DFT results

At the PBEsol+SOC level, Ta2VCrCo2 (space group C2/m) shows a density of states within about 0.2 eV of the Fermi energy of 1.409 states/eV per atom.
According to DFT-r2SCAN, TiNb3 (space group P4/mmm) has a density of states within about 0.2 eV of the Fermi energy of 1.611 states/eV per atom, a mean Fermi velocity ⟨v_F⟩ of 4.081 10⁵ m/s, an arithmetic mean of the Voigt and Reuss shear moduli of 33.15 GPa, an E_Hill of 93.00 GPa, an elastic modulus C11 of 201.8 GPa and an elastic modulus C12 of 144.8 GPa. Experiment gives Ti0.25Nb0.75 (alloy, Im-3m) a Young's modulus of 104 GPa (298 K, dynamic impact).
According to DFT-HSE06, Hf3Ru2Ni (space group P4/mmm) has a density of states within about 0.2 eV of the Fermi energy of 0.510 states/eV per atom.
At the DFT-r2SCAN level, Cu2Al (space group C2/m) (lattice fixed to that of Ag2Al) shows a density of states within about 0.2 eV of the Fermi energy of 0.329 states/eV per atom.